## Ag3OsCl2F6 in C2/m, #12
r2SCAN shifted to the HSE06 gap results
calculated E_onset − Eg: 0.05 eV
optical absorption edge at 10 μm⁻¹ (direct transitions only): 2.21 eV
α_dir(589 nm): 1.6 per μm
ideal solar cell efficiency for a 0.5 μm thick absorber with direct absorption only: 17.8 %

## EuMnI4 in P2/m, #10
r2SCAN+U+rVV10 shifted to the HSE06 gap results
calculated E_onset − Eg: 0.03 eV
optical absorption edge at 10 μm⁻¹ (direct transitions only): 3.21 eV
α_dir(589 nm): 0.00 per μm
ideal solar cell efficiency for a 0.5 μm thick absorber with direct absorption only: 10.3 %

## Ba3Sb2Se7 in C2/c, #15
r2SCAN+rVV10 shifted to the HSE06 gap results
calculated E_onset − Eg: 0.07 eV
optical absorption edge at 10 μm⁻¹ (direct transitions only): 2.18 eV
α_dir(589 nm): 3.2 per μm
ideal solar cell efficiency for a 0.5 μm thick absorber with direct absorption only: 21.0 %

## SrAs2 in P2_1/c, #14
r2SCAN+rVV10 shifted to the HSE06 gap results
calculated E_onset − Eg: 0.38 eV
optical absorption edge at 10 μm⁻¹ (direct transitions only): 1.82 eV
α_dir(589 nm): 15 per μm
ideal solar cell efficiency for a 0.5 μm thick absorber with direct absorption only: 21.8 %

## Sr2Ca2Bi2Se in I4/mmm, #139
r2SCAN+rVV10 shifted to the HSE06 gap results
calculated E_onset − Eg: 0.20 eV
optical absorption edge at 10 μm⁻¹ (direct transitions only): 1.59 eV
α_dir(589 nm): 23 per μm
ideal solar cell efficiency for a 0.5 μm thick absorber with direct absorption only: 26.5 %

## BaMgGeSe4 in P2_1/m, #11
r2SCAN+rVV10 shifted to the HSE06 gap results
calculated E_onset − Eg: 0.35 eV
optical absorption edge at 10 μm⁻¹ (direct transitions only): 3.47 eV
α_dir(589 nm): 0.00 per μm
ideal solar cell efficiency for a 0.5 μm thick absorber with direct absorption only: 11.6 %

## Cu3NbSe3S in R3m, #160
r2SCAN shifted to the HSE06 gap results
calculated E_onset − Eg: 0.65 eV
optical absorption edge at 10 μm⁻¹ (direct transitions only): 3.03 eV
α_dir(589 nm): 0.00 per μm
ideal solar cell efficiency for a 0.5 μm thick absorber with direct absorption only: 4.7 %

## NaTlSe in Pnma
r2SCAN+rVV10 shifted to the HSE06 gap results
calculated E_onset − Eg: 0.32 eV
optical absorption edge at 10 μm⁻¹ (direct transitions only): 2.31 eV
α_dir(589 nm): 4.2 per μm
ideal solar cell efficiency for a 0.5 μm thick absorber with direct absorption only: 19.5 %

## PaTiO4 in P2/c
r2SCAN shifted to the HSE06 gap results
calculated E_onset − Eg: 0.02 eV
optical absorption edge at 10 μm⁻¹ (direct transitions only): 1.53 eV
α_dir(589 nm): 50 per μm
ideal solar cell efficiency for a 0.5 μm thick absorber with direct absorption only: 31.5 %

## Bi2InS4Cl in C2/m, #12
r2SCAN+rVV10 shifted to the HSE06 gap results
calculated E_onset − Eg: 0.25 eV
optical absorption edge at 10 μm⁻¹ (direct transitions only): 3.16 eV
α_dir(589 nm): 0.00 per μm
ideal solar cell efficiency for a 0.5 μm thick absorber with direct absorption only: 10.1 %

## Y2CuTiS5 in Cmc21
r2SCAN shifted to the HSE06 gap results
calculated E_onset − Eg: 0.14 eV
optical absorption edge at 10 μm⁻¹ (direct transitions only): 2.19 eV
α_dir(589 nm): 5.9 per μm
ideal solar cell efficiency for a 0.5 μm thick absorber with direct absorption only: 24.6 %

## Ba2SnAs2 in P2_1/c, #14
r2SCAN+rVV10 shifted to the HSE06 gap results
calculated E_onset − Eg: 0.15 eV
optical absorption edge at 10 μm⁻¹ (direct transitions only): 1.37 eV
α_dir(589 nm): 32 per μm
ideal solar cell efficiency for a 0.5 μm thick absorber with direct absorption only: 24.1 %

## ScOsO4 in P21/c
r2SCAN shifted to the HSE06 gap results
calculated E_onset − Eg: 0.10 eV
optical absorption edge at 10 μm⁻¹ (direct transitions only): 2.23 eV
α_dir(589 nm): 0.00 per μm
ideal solar cell efficiency for a 0.5 μm thick absorber with direct absorption only: 17.3 %

## C22H28I4N4O2PtS2 in P-1, #2
r2SCAN+rVV10 shifted to the HSE06 gap results
calculated E_onset − Eg: 0.20 eV
optical absorption edge at 10 μm⁻¹ (direct transitions only): 2.61 eV
α_dir(589 nm): 0.00 per μm
ideal solar cell efficiency for a 0.5 μm thick absorber with direct absorption only: 10.5 %

## Ca2CeZrAs4 in P2/m, #10
r2SCAN shifted to the HSE06 gap results
calculated E_onset − Eg: 0.26 eV
optical absorption edge at 10 μm⁻¹ (direct transitions only): 1.03 eV
α_dir(589 nm): 49 per μm
ideal solar cell efficiency for a 0.5 μm thick absorber with direct absorption only: 4.7 %

## WS2 in P-6m2
r2SCAN+rVV10 shifted to the HSE06 gap results
calculated E_onset − Eg: 0.58 eV
optical absorption edge at 10 μm⁻¹ (direct transitions only): 2.39 eV
α_dir(589 nm): 0.00 per μm
ideal solar cell efficiency for a 0.5 μm thick absorber with direct absorption only: 11.8 %